Simulation summary

compound & space group & case & method & remark & m_e* [mₑ] \\
\hline
C20H8Se2 & P21/c, No. 14 & - & HSE06+D3 & doubtful & 6.28 \\
Ca3YNP2 & Immm & - & TASK & - & 0.34 \\
Ag2SiSe3 & Cmc21, No. 36 & - & EV93 & - & 0.18 \\
SrHgGeSe4 & Ama2, No. 40 & at 2 gigapascals & HLE16 & - & 0.61 \\
YAlCO & P63mc & - & OFR2 & - & 0.49 \\
LuSF & R-3m, No. 166 & [0001], [11-20] shear strain component = +1.12% & HSE & doubtful & 0.53 \\
LuBiC3N6 & R3, No. 146 & (0001)-plane biaxial strain: -1% & r²SCAN & - & 1.11 \\
beta-BiNbO4 & - & (010)-plane biaxial strain: -1% & GGA-PBEsol & - & 0.94 \\
In3Al2P5 & R3m, No. 160 & - & LDA (VWN) & - & 0.10 \\
C2I4O2Pt2 & C2/c, No. 15 & (010)-plane biaxial strain: -0.8% & rev-vdW-DF2 & doubtful & 2.25 \\
Hf3TiO8 & R-3m, No. 166 & at 16 gigapascals & r²SCAN & - & 2.42 \\
BiAs7O12 & P1 & - & HSE06+D3(BJ) & - & 1.00 \\